At the DFT-r2SCAN level, Rh on Si's site in diamond cubic Si [Fd-3m] (net spin 0 μB at charge +1 and 1 μB at charge 0) (remark: such values missed their lab check) shows a full width at half maximum of the emission band at 0 K for hole capture at charge 0 of 0.11 eV. According to HISS, the Mn–vacancy complex (Mn_Ga–V_Ga) in wurtzite GaN (spin state with total moment 1 μB for defect charge +2 and 2 μB for defect charge +1) (remark: the spin is unsure; may be a broken-symmetry spin state; such values missed their lab check) has a free-to-bound emission linewidth at 0 K (electron capture in charge state +2) of 0.43 eV. According to DFT-HSE06, Ta on the Hf site (Ta_Hf) in monoclinic HfO2 [P21/c] (spin state with total moment 0 μB for defect charge +1 and 1 μB for defect charge 0) (remark: the host also self-traps holes; such values missed their lab check) has a full width at half maximum of the emission band at 0 K for hole capture at charge 0 of 0.55 eV. At the DFT-r2SCAN level, P on the O site (P_O) in alpha-quartz SiO2 (spin state with total moment 2 μB for defect charge +1 and 1 μB for defect charge 0) (remark: the spin is unsure; such values missed their lab check) shows a free-to-bound emission linewidth at 0 K (electron capture in charge state +1) of 0.63 eV. At the DD-r²SCAN level, the vacancy–vacancy complex (V_Ga–V_O) in InGaZnO4 [P2/m] (ordered cation arrangement, O site bonded to 2 Ga and 2 Zn at 1.99 Å on average, net magnetization 1 μB (q = 0), 0 μB (q = -1)) (remark: such values missed their lab check) shows a free-to-bound emission linewidth at 0 K (electron capture in charge state 0) of 0.51 eV and a full width at half maximum of the emission band at 0 K for hole capture at charge -1 of 0.39 eV. At the HISS level, Mo on Zr's site in monoclinic ZrO2 [P21/c] (net spin 2 μB at charge 0 and 3 μB at charge -1) (remark: the host also self-traps holes; such values missed their lab check) shows a full width at half maximum of the emission band at 0 K for hole capture at charge -1 of 0.52 eV. At the HISS level, Ag on the Si site (Ag_Si) in 4H-SiC (at the h site of Si, total magnetic moment 1 μ_B for q = -2 and 0 μ_B for q = -3, metastable configuration for q = -3) (remark: such values missed their lab check) shows a free-to-bound emission linewidth at 0 K (electron capture in charge state -2) of 0.37 eV and a full width at half maximum of the emission band at 0 K for hole capture at charge -3 of 0.37 eV. At the DFT-r2SCAN level, an O vacancy (V_O) in HfZrO4 [Pc] (at an O site coordinated by 2 Hf and 2 Zr (mean distance 2.19 Å), magnetic moment 1 μB in charge state -1 and 0 μB in charge state -2) (remark: one charge would lose its carrier to a band; the host also self-traps holes; such values missed their lab check) shows a full width at half maximum of the emission band at 0 K for hole capture at charge -2 of 0.46 eV. At the HISS level, Y on Ge's site in diamond-cubic Ge [Fd-3m] (net spin 0 μB at charge +1 and 1 μB at charge 0) (remark: it has rearranged away from the named sites; one charge is never the lowest (negative U); such values missed their lab check) shows a free-to-bound emission linewidth at 0 K (electron capture in charge state +1) of 0.08 eV and a full width at half maximum of the emission band at 0 K for hole capture at charge 0 of 0.06 eV. At the DFT-HSE06 level, Pd on the Si site (Pd_Si) in β-Si3N4 (spin state with total moment 1 μB for defect charge -3 and 0 μB for defect charge -4) (remark: an unsure charge correction; such values missed their lab check) shows a full width at half maximum of the emission band at 0 K for hole capture at charge -4 of 0.50 eV. At the DFT-HSE06 level, Te on the O site (Te_O) in β-Ga2O3 [C2/m] (3-coordinate O site, mean O–Ga bond length 1.91 Å, spin-only moments 0 μB (charge +6) and 1 μB (charge +5), charge +6 in a higher-lying local minimum) (remark: it has rearranged away from the named sites; the same atoms are lower as another defect; one charge is never the lowest (negative U); an unsure charge correction; such values missed their lab check) shows a free-to-bound emission linewidth at 0 K (electron capture in charge state +6) of 0.52 eV. At the DFT-r2SCAN level, Fe on the In site (Fe_In) in ZB InP (spin state with total moment 5 μB for defect charge 0 and 4 μB for defect charge -1) (remark: this level is far from its measurements; such values missed their lab check) shows a free-to-bound emission linewidth at 0 K (electron capture in charge state 0) of 0.11 eV and a full width at half maximum of the emission band at 0 K for hole capture at charge -1 of 0.11 eV. At the DD-r²SCAN level, P on the Al site (P_Al) in α-Al2O3 (spin state with total moment 1 μB for defect charge +1 and 0 μB for defect charge 0) (remark: one charge is never the lowest (negative U); such values missed their lab check) shows a free-to-bound emission linewidth at 0 K (electron capture in charge state +1) of 0.92 eV and a full width at half maximum of the emission band at 0 K for hole capture at charge 0 of 0.83 eV. At the DFT-HSE06 level, the Be–vacancy complex (Be_Al–V_Al) in wurtzite AlN [P63mc] (spin state with total moment 1 μB for defect charge -1 and 0 μB for defect charge -2) (remark: the spin is unsure; may be a broken-symmetry spin state; the pair isn't bound at some charges; such values missed their lab check) shows a free-to-bound emission linewidth at 0 K (electron capture in charge state -1) of 0.46 eV and a full width at half maximum of the emission band at 0 K for hole capture at charge -2 of 0.48 eV.